Relaxed structures from a DFT study of Cd on Si's site in SiGe (F-43m); an ordered alloy

They can include metastable forms, forms that only their symmetry keeps from distorting, and reference structures, such as a clean host or a free molecule. Many lattices were held, and may come from another functional. Learned potentials proposed many of the starting structures, and made any amorphous part.

A supercell with the defect (1 Cd, 108 Ge and 107 Si atoms), relaxed in HSE06:
216
Lattice="-0.0001 0 -16.6403 16.6402 0 0.0001 0 -16.6402 0" pbc="T T T"
Ge 11.084 -16.635 -16.635
Ge 16.478 -16.619 -16.581
Ge 11.079 -11.081 -16.637
Ge 2.777 -8.321 -16.636
Ge 8.325 -8.342 -16.636
Ge 13.874 -8.32 -16.636
Ge 11.083 -5.551 -16.634
Ge 0.029 -5.534 -16.625
Ge 2.846 -2.855 -16.567
Ge 8.317 -2.777 -16.637
Ge 13.849 -2.758 -16.617
Si 1.358 -15.286 -15.267
Si 6.921 -15.267 -15.264
Si 4.145 -12.506 -15.269
Si 9.701 -12.479 -15.254
Si 15.252 -12.485 -15.256
Si 1.386 -9.709 -15.256
Si 6.926 -9.721 -15.255
Si 12.482 -9.707 -15.252
Si 15.261 -6.925 -15.255
Si 9.703 -1.388 -15.251
Si 12.473 -15.249 -15.247
Si 4.164 -6.934 -15.249
Si 9.705 -6.946 -15.248
Si 1.429 -4.181 -15.211
Si 6.942 -4.17 -15.244
Si 12.469 -4.163 -15.245
Si 4.195 -1.432 -15.218
Si 15.193 -1.368 -15.184
Ge 5.535 -13.882 -13.879
Ge 11.082 -13.864 -13.866
Ge 16.635 -13.879 -13.868
Ge 2.768 -11.111 -13.879
Ge 8.313 -11.098 -13.867
Ge 13.868 -11.095 -13.868
Ge 0.003 -8.32 -13.868
Ge 5.544 -8.331 -13.87
Ge 11.097 -8.323 -13.864
Ge 8.324 -5.558 -13.862
Ge 13.869 -5.545 -13.866
Ge 0.003 -2.775 -13.874
Ge 11.082 -2.775 -13.858
Ge 2.767 -0.025 -13.889
Ge 8.312 -0.003 -13.868
Ge 13.813 -16.638 -13.814
Ge 2.773 -5.579 -13.83
Ge 5.581 -2.78 -13.832
Si 4.149 -15.267 -12.493
Si 9.7 -15.252 -12.482
Si 15.245 -15.253 -12.473
Si 1.384 -12.482 -12.48
Si 6.927 -12.487 -12.486
Si 12.478 -12.478 -12.482
Si 4.158 -9.721 -12.488
Si 9.706 -9.709 -12.48
Si 15.254 -9.705 -12.483
Si 1.39 -6.957 -12.458
Si 6.933 -6.942 -12.481
Si 12.483 -6.933 -12.478
Si 4.169 -4.17 -12.472
Si 9.707 -4.167 -12.475
Si 15.258 -4.158 -12.48
Si 1.385 -1.391 -12.48
Si 6.957 -1.392 -12.457
Si 12.447 -1.39 -12.449
Ge 11.072 -16.635 -11.081
Ge 2.773 -13.871 -11.103
Ge 8.315 -13.866 -11.099
Ge 13.862 -13.858 -11.092
Ge 5.546 -11.098 -11.1
Ge 11.091 -11.093 -11.093
Ge 16.636 -11.089 -11.095
Ge 2.777 -8.342 -11.088
Ge 8.32 -8.322 -11.093
Ge 13.868 -8.32 -11.093
Ge 0.001 -5.55 -11.094
Ge 5.552 -5.558 -11.089
Ge 11.096 -5.549 -11.092
Ge 2.776 -2.776 -11.097
Ge 8.335 -2.781 -11.078
Ge 13.865 -2.775 -11.092
Ge -0.001 -0.001 -11.095
Ge 5.545 -0.003 -11.101
Si 1.385 -15.252 -9.71
Si 6.931 -15.252 -9.713
Si 12.474 -15.246 -9.711
Si 4.16 -12.48 -9.713
Si 9.706 -12.479 -9.708
Si 15.25 -12.471 -9.708
Si 1.388 -9.706 -9.705
Si 6.934 -9.709 -9.708
Si 12.482 -9.704 -9.705
Si 4.165 -6.946 -9.709
Si 9.709 -6.933 -9.704
Si 15.256 -6.933 -9.704
Si 1.389 -4.162 -9.71
Si 6.939 -4.167 -9.707
Si 12.483 -4.16 -9.703
Si 4.162 -1.388 -9.71
Si 9.709 -1.386 -9.704
Si 15.251 -1.385 -9.709
Ge 2.779 -16.635 -8.329
Ge 8.332 -16.635 -8.341
Ge 13.861 -16.632 -8.334
Ge -0.001 -13.855 -8.333
Ge 5.547 -13.864 -8.331
Ge 11.093 -13.86 -8.32
Ge 2.776 -11.081 -8.335
Ge 8.32 -11.093 -8.322
Ge 13.867 -11.085 -8.315
Ge 5.549 -8.323 -8.317
Ge 11.095 -8.318 -8.318
Ge 16.638 -8.319 -8.316
Ge 2.78 -5.551 -8.331
Ge 8.322 -5.549 -8.317
Ge 13.869 -5.548 -8.318
Ge 0.004 -2.77 -8.33
Ge 5.555 -2.775 -8.332
Ge 11.086 -2.778 -8.327
Si 1.386 -12.458 -6.957
Si 6.965 -1.39 -6.967
Si 12.46 -1.371 -6.954
Si 4.166 -15.249 -6.941
Si 9.702 -15.246 -6.94
Si 15.248 -15.243 -6.948
Si 6.931 -12.478 -6.936
Si 12.482 -12.475 -6.932
Si 4.161 -9.707 -6.932
Si 9.709 -9.704 -6.932
Si 15.258 -9.702 -6.923
Si 1.4 -6.932 -6.933
Si 6.935 -6.933 -6.93
Si 12.486 -6.929 -6.927
Si 4.168 -4.164 -6.944
Si 9.71 -4.16 -6.93
Si 15.26 -4.148 -6.933
Si 1.39 -1.382 -6.942
Ge 0.006 -16.619 -5.572
Ge 5.6 -16.638 -5.601
Ge 11.079 -16.632 -5.553
Ge 8.321 -13.858 -5.552
Ge 2.771 -13.837 -5.586
Ge 2.796 -2.758 -5.565
Ge 13.832 -2.771 -5.582
Ge 13.866 -13.865 -5.547
Ge 0.001 -11.096 -5.544
Ge 5.545 -11.095 -5.546
Ge 11.098 -11.085 -5.547
Ge 2.777 -8.32 -5.54
Ge 8.32 -8.32 -5.545
Ge 13.873 -8.308 -5.54
Ge 0.003 -5.539 -5.548
Ge 5.548 -5.545 -5.544
Ge 11.095 -5.548 -5.545
Ge 8.321 -2.775 -5.548
Si 6.941 -15.253 -4.168
Si 1.408 -15.225 -4.202
Si 12.465 -15.243 -4.165
Si 4.158 -12.485 -4.162
Si 9.705 -12.471 -4.163
Si 15.261 -12.491 -4.153
Si 1.388 -9.709 -4.158
Si 6.93 -9.704 -4.16
Si 12.49 -9.702 -4.156
Si 4.159 -6.925 -4.152
Si 9.71 -6.933 -4.157
Si 6.933 -4.158 -4.156
Si 1.423 -4.14 -4.154
Si 12.481 -4.148 -4.154
Si 4.23 -1.368 -4.22
Si 9.704 -1.385 -4.162
Si 15.206 -1.343 -4.208
Si 15.269 -6.921 -4.145
Ge 2.833 -16.619 -2.935
Ge 16.493 -2.839 -2.921
Ge 13.842 -16.619 -2.767
Ge 0.003 -13.893 -2.77
Ge 5.546 -13.879 -2.778
Ge 11.081 -13.855 -2.774
Ge 2.772 -11.101 -2.772
Ge 8.318 -11.089 -2.777
Ge 13.87 -11.096 -2.772
Ge 0.009 -8.321 -2.764
Ge 5.546 -8.32 -2.77
Ge 11.097 -8.319 -2.775
Ge 8.319 -5.55 -2.772
Ge 13.865 -5.539 -2.77
Ge 5.54 -2.776 -2.77
Ge 11.084 -2.77 -2.77
Ge 8.318 -0.001 -2.774
Ge 2.788 -5.534 -2.744
Si 4.147 -15.286 -1.415
Si 9.703 -15.252 -1.388
Si 15.212 -15.225 -1.365
Si 1.383 -12.492 -1.391
Si 6.934 -12.482 -1.39
Si 12.457 -12.458 -1.387
Si 4.158 -9.71 -1.387
Si 9.708 -9.706 -1.385
Si 15.256 -9.709 -1.385
Si 6.956 -6.957 -1.382
Si 1.392 -6.93 -1.381
Si 12.481 -6.932 -1.373
Si 9.704 -4.162 -1.384
Si 15.259 -4.14 -1.351
Si 6.934 -1.391 -1.388
Si 12.471 -1.382 -1.383
Si 4.203 -4.181 -1.344
Cd 1.431 -1.357 -1.343
Ge 2.754 -13.906 -0.02
Ge 8.311 -13.871 -0.001
Ge 13.828 -13.837 -0.003
Ge 0.001 -11.101 -0.002
Ge 5.534 -11.111 -0.005
Ge 5.584 -5.579 0
Ge 5.525 -0.025 -0.006
